DFT results

Compound, Functional, Cd-Br distance (centre to ligand) [Å], Intrinsic atomic orbital charge on the central Cd [e], Bader charge on the central Cd [e]
gaseous CdBr, PBE0-D3(BJ), 2.491, 0.71, 0.52